{"formula": "ZrNbVN3", "sg": "Cm, no. 8", "case": "lattice fixed to that of TaNbVN3", "xc": "DFT (r2SCAN)", "DOS within ~0.2 eV of EF [states/eV per atom]": 0.487, "Drude ħω_p (rms average over x, y and z) [eV]": 3.008, "direction-averaged resistivity scaling figure of merit (ρ0λ) [10⁻¹⁶ Ω m²]": 16.14}
{"formula": "TiNi5Sb", "sg": "P4/mmm, no. 123", "case": "lattice fixed to that of TiPd5Sb", "xc": "DFT-PBEsol", "DOS within ~0.2 eV of EF [states/eV per atom]": 0.631}
{"formula": "ScMo5", "sg": "Cmmm, no. 65", "xc": "vdW-DF-cx", "DOS within ~0.2 eV of EF [states/eV per atom]": 0.597}
{"formula": "L12 MnPt3", "sg": "Pm-3m, no. 221", "case": "+1% biaxial strain parallel to (111)", "experimental value": "unstrained MnPt3 (Cu3Au type, Pm-3m): ordered moment = 3.6 μB (for Mn, 77 K, neutron diffraction and magnetization)", "xc": "DFT-PBEsol", "DOS within ~0.2 eV of EF [states/eV per atom]": 0.825, "Fermi velocity averaged over the Fermi surface [10⁵ m/s]": 4.006, "degree of spin polarisation around EF [%]": 28.75, "maximum local spin moment [μ_B]": 3.790, "E_strain [meV per atom]": 3.951, "direction-averaged in-plane stress σip (positive for tension) [GPa]": 4.207}
{"formula": "Mo2AuC", "sg": "P63/mmc, no. 194", "xc": "hybrid DFT (HSE06)", "DOS within ~0.2 eV of EF [states/eV per atom]": 0.451}
{"formula": "MoFe3Si2", "sg": "P4/mmm, no. 123", "case": "-0.8% strain applied along the [001] axis", "xc": "DFT-PBEsol", "DOS within ~0.2 eV of EF [states/eV per atom]": 0.537, "E_strain [meV per atom]": 0.654, "axial stress under uniaxial loading (tensile positive) [GPa]": -2.595}
{"formula": "Ir2CdAl", "sg": "P4/mmm, no. 123", "xc": "PBEsol+SOC", "DOS within ~0.2 eV of EF [states/eV per atom]": 0.430}
{"formula": "VIr3", "sg": "P63/mmc", "xc": "optB88-vdW", "remark": "doubtful", "DOS within ~0.2 eV of EF [states/eV per atom]": 0.420}